DFT results

Al2 S2 Se2 Zn1 in P2, #3 by PBEsol => volume 21.7 Å³ per atom